We ran HSEsol on Ti<sub>3</sub>C<sub>2</sub>Si (P6<sub>3</sub>/mmc) (+3% equibiaxial strain in (10-10), other strain components zero) and found that its calculated band gap is 0.00 eV. In the lab, unstrained Ti3C2Si (P63/mmc) shows a band gap of 0 eV (a metal, no gap).
We ran HSE06 on Ti2NiZn5 (I4/mmm) (+1% biaxial strain in the (110) plane) and found that its calculated band gap is 0.00 eV.